First-principles data

Co2ZrSi2 [I4/mmm], Au substituting for Si, 1 in 10 | DFT (PBEsol) | density of states within about 0.4 eV of the Fermi energy 0.629 states/eV per atom
Ti2WSi2 [P4/mbm], (100) surface, 9.7 Å film | DFT (LDA) | vacuum work function 4.49 eV
Sn₅Ge₂Si₅ [No. 156], P_Si defect (site 5 of 5), 1-in-15 replacement | r²SCAN+SOC (remark: doubtful: it includes the strain energy of another functional's geometry) | substitutional energy 0.45 eV
Zn₂CdO₃ [No. 6], N_O defect (site 4 of 6), 8.33% N doping | DFT (r2SCAN) | cell length a 5.819 Å | unit-cell parameter b 3.283 Å | c lattice constant 8.263 Å | mean dopant–neighbour distance over the 4 closest atoms 2.068 Å | change in average atomic volume 0.153 %